DFT results

monoclinic Co2CrNi2 (No. 12) | LDA (remark: doubtful: it includes the strain energy of another functional's geometry) | formation energy referenced to the I4/m phases of CrCo4 and CrNi4: 35.06 meV atom⁻¹